* CuGeIrS<sub>4</sub> (Imma): r2SCAN mean longitudinal polar phonon 26 meV
* FeB<sub>2</sub> (Pnma): r2SCAN mean longitudinal polar phonon 77 meV
* Ca2ZnN2 (I4/mmm): r2SCAN mean longitudinal polar phonon 57 meV
* CuAlGeS<sub>4</sub> (I-4): r2SCAN mean longitudinal polar phonon 45 meV
* SrCu<sub>2</sub>GeS<sub>4</sub> (P3<sub>2</sub>21): r2SCAN mean longitudinal polar phonon 27 meV
* YInSe<sub>3</sub> (R3m): r²SCAN+rVV10 and r²SCAN mean longitudinal polar phonon 24 meV
* Sr2Ge (Fm-3m): r2SCAN mean longitudinal polar phonon 20 meV
* Ba<sub>2</sub>VO<sub>3</sub>(PO<sub>4</sub>) (Cm): r2SCAN mean longitudinal polar phonon 44 meV
* Ba<sub>2</sub>ZrTiO<sub>6</sub> (Fm-3m): r2SCAN mean longitudinal polar phonon 79 meV
* bulk Janus 3R-MoSeS: r²SCAN+rVV10 and r²SCAN mean longitudinal polar phonon 35 meV
* YAuSe<sub>2</sub> (Pmn2<sub>1</sub>): r²SCAN+rVV10 and r²SCAN mean longitudinal polar phonon 19 meV
* BaPt<sub>4</sub>As<sub>6</sub> (C2/c): r2SCAN mean longitudinal polar phonon 18 meV
* YN (P63/mmc): r2SCAN mean longitudinal polar phonon 63 meV
* MgAs<sub>2</sub>O<sub>4</sub> (P4<sub>2</sub>/mbc): r2SCAN mean longitudinal polar phonon 68 meV
* In2O(PO4) (P-1): r2SCAN mean longitudinal polar phonon 54 meV
* ZnGa<sub>2</sub>Te<sub>2</sub>S<sub>2</sub> (P1): r²SCAN+rVV10 and r²SCAN mean longitudinal polar phonon 33 meV
* La2YInO6 (P21/c): r2SCAN mean longitudinal polar phonon 59 meV
* BaTeS<sub>2</sub> (Imm2): r²SCAN+rVV10 and r²SCAN mean longitudinal polar phonon 22 meV
* MgZnS<sub>2</sub> (P-4m2): r2SCAN mean longitudinal polar phonon 47 meV
* wurtz-stannite Cu<sub>2</sub>MgSiS<sub>4</sub>: r2SCAN mean longitudinal polar phonon 47 meV
* AgScTe<sub>2</sub> (R3m): r²SCAN+rVV10 and r²SCAN mean longitudinal polar phonon 27 meV
* Sr2Bi2O2Se3 (C2/m): r2SCAN mean longitudinal polar phonon 24 meV
* 3R-WS<sub>2</sub> (R3m): r²SCAN+rVV10 and r²SCAN mean longitudinal polar phonon 47 meV
* Ge3As2P (C2/m): r²SCAN+rVV10 and r²SCAN mean longitudinal polar phonon 30 meV
* Cs<sub>2</sub>SiAs<sub>2</sub> (Ibam): r²SCAN+rVV10 and r²SCAN mean longitudinal polar phonon 16 meV
* Mo3Se2S4 (P3m1): r²SCAN+rVV10 and r²SCAN mean longitudinal polar phonon 39 meV
* Ir<sub>2</sub>Se<sub>3</sub> (R-3c): r2SCAN mean longitudinal polar phonon 30 meV
* MgSe (R3m): r²SCAN+rVV10 and r²SCAN mean longitudinal polar phonon 43 meV
* KScS2 (R-3m): r2SCAN mean longitudinal polar phonon 42 meV
* SrSiN<sub>2</sub> (P2<sub>1</sub>/c): r2SCAN mean longitudinal polar phonon 54 meV
* cubic SrSnO3 (Pm-3m): r2SCAN mean longitudinal polar phonon 50 meV
* CdBeS<sub>2</sub> (I-42d): r2SCAN mean longitudinal polar phonon 44 meV